crystal & symmetry & system & functional & remark & result \\
\hline
Cs$_{2}$TeOF$_{4}$ & Cmcm, orthorhombic & neutral $\mathrm{Va_{Cs}}$ center (12-fold site), 32-site supercell & r2SCAN & - & mean outward shift of the defect site's first shell of neighbours 0.202 Å; largest shift of a host atom 0.619 Å \\
calcium niobium oxide Ca$_{3}$Nb$_{2}$O$_{8}$ & C2/m, monoclinic & - & r2SCAN & - & mean electron mass 0.65 electron masses \\
Hf$_{3}$Rh$_{2}$Al$_{3}$ intermetallic & P$\bar{6}$2m, hexagonal & neutral $\mathrm{Rh_{Hf}}$ center, 24-atom host supercell, chemical potentials taken from the elemental phases & HSE06 & doubtful: it includes the strain energy of another functional's geometry & defect formation energy 0.58 eV \\
Li2BrI & Cm & Cl substituting for Br (site 1 of 2), 1 in 12 & r2SCAN+rVV10 & doubtful: it includes the strain energy of another functional's geometry & substitution energy -0.39 eV \\
titanium thallium tin carbide Ti$_{6}$TlSnC$_{2}$ & Fm$\bar{3}$m, cubic & - & HSE06 & - & longitudinal speed of sound in a polycrystal 6.062 km/s; transverse speed of sound in a polycrystal 3.122 km/s; elastic Debye temperature 422.7 K \\
ScIrAl2 & Cmcm & (001) surface, 7.0 Å film & r2SCAN+SOC & - & work function 4.03 eV \\
SrRh$_{2}$Ga$_{2}$ intermetallic & I4/mmm, tetragonal & - & HISS+SOC & - & density of states within about 0.2 eV of the Fermi level 0.207 states/eV per atom \\
Pd$_{5}$Cu$_{4}$ intermetallic & I4/mmm, tetragonal & (110) surface plane, 11.4-Å-thick slab & HSE06 & - & density of states within about 0.2 eV of the Fermi level 0.320 states/eV per atom \\
Sr$_{2}$PdGa$_{10}$ intermetallic & I4/mmm, tetragonal & (101) surface plane, 8.6-Å-thick slab & PBEsol & - & density of states within about 0.2 eV of the Fermi level 0.429 states/eV per atom \\
rubidium palladium fluoride Rb$_{2}$PdF$_{5}$ & P4/mmm, tetragonal & $\mathrm{Br_{F}}$ center (6-fold site), site fraction 1/20 & PBEsol & - & density of states within about 0.4 eV of the Fermi level 0.069 states/eV per atom \\
InAl$_{3}$P$_{3}$Sb & R3m, rhombohedral & neutral $\mathrm{Va_{In}}$ center, 32-atom host supercell, chemical potentials taken from the elemental phases & r2SCAN & - & defect formation energy 4.03 eV \\
RuPt & R-3m & (10-11) surface, 9.3 Å film & TM & doubtful: it includes the strain energy of another functional's geometry & surface energy 2.85 J/m² \\
Au5Zn2Al2 & C2/m & - & HSE06 & - & density of states within about 0.2 eV of the Fermi level 0.216 states/eV per atom \\
Sc$_{6}$Ag$_{5}$AuAl$_{6}$ intermetallic & P3, trigonal & - & r2SCAN & - & energy of formation -0.47 eV per atom \\
PtAg3 & Pm-3m & Al substituting for Ag, 1 in 24 & HSE06 & - & density of states within about 0.4 eV of the Fermi level 0.196 states/eV per atom \\
Nb2W2Mo3C7 & P3m1 & Ag substituting for Mo (site 2 of 3), 11.1% Ag & HSEsol & - & density of states within about 0.4 eV of the Fermi level 0.259 states/eV per atom \\
Al$_{3}$AsSb$_{2}$ & Pm, monoclinic & $\mathrm{Zn_{Al}}$ center (site 4 of 6), site fraction 1/12 & LDA & doubtful: it includes the strain energy of another functional's geometry & substitution energy 0.77 eV \\
Zn$_{5}$S$_{2}$SeTe$_{2}$ & I$\bar{4}$m2, tetragonal & - & MACE-MPA-0 (machine-learned potential) & - & energy of formation -0.62 eV per atom \\
PdZrWSe6 & Cm & sheet, 2 layers & rVV10 & - & theoretical band gap 0.00 eV \\
Sr2PdAg & Fm-3m & - & PET-MAD-S 1.6 (machine-learned potential) & - & shear modulus (Hill average) 15.84 GPa; Young's modulus (Hill average) 42.21 GPa; elastic constant C11 66.14 GPa; elastic constant C12 29.84 GPa; elastic constant C44 14.47 GPa; Poisson's ratio (Hill average) 0.332 \\
ordered CdSe$_{0.25}$S$_{0.25}$Te$_{0.5}$ & I-4, #82 & - & SevenNet-l3i5 (machine-learned potential) & - & volume 31.9 Å³ per atom \\
Zr2TaWC4 & P2/m & Nb substituting for Ta, 1 in 4 & HSE06 & - & density of states within about 0.4 eV of the Fermi level 0.247 states/eV per atom \\
strontium thallium oxide SrTl$_{2}$O$_{2}$ & R$\bar{3}$m, rhombohedral & $\mathrm{Pb_{Tl}}$ center, site fraction 1/14 & vdW-DF2 & doubtful: it includes the strain energy of another functional's geometry & substitution energy 0.64 eV \\
ScV2 & I4/mmm & (110) surface, 4.5 Å film & HSE06 & - & work function 2.89 eV \\